Calculated properties

compound & symmetry & lab value & theory & result \\
\hline
Ag2HgS4Sn & I-42m, #121 & Ag2HgS4Sn (orthorhombic): density 5.774 g/cm³ (calculated from lattice parameters, X-ray) & r2SCAN & density 5.57 g/cm³; energy above competing phases -3 meV/atom; cohesive energy 2.95 eV/atom \\
IrOSc3 & Cmcm, #63 & - & r2SCAN & formation energy -1.78 eV/atom \\
BiCsO2 & C2/c, #15 & - & HSE06 & theoretical least direct gap 3.35 eV; theoretical band gap with spin-orbit coupling 3.27 eV \\
OPdSiTh & P4/nmm, #129 & - & PBEsol & bulk modulus 146 GPa \\